1. 4H polytype of SiC (P6₃mc) with vanadium substituted for 2.78% of its carbon atoms (1.3×10²¹ dopants per cm³), neutral periodic dopants at a hexagonal site (4 Si neighbours), undoped r2SCAN lattice, m site symmetry, no spin-orbit: r2SCAN (remark: not checked against measurements; another form is close in energy, and other methods may prefer it) calculated mean energy of the third-lowest minority-spin impurity band in the gap (above the valence band edge) 1.80 eV, calculated bottom of the third-lowest minority-spin impurity band in the gap (above the valence band edge) 1.72 eV, calculated top of the third-lowest minority-spin impurity band in the gap (above the valence band edge) 1.85 eV, filling of the third-lowest minority-spin impurity band in the gap 100 %, share on V of the third-lowest minority-spin impurity band in the gap 59 %, share on V's neighbors of the third-lowest minority-spin impurity band in the gap 14 %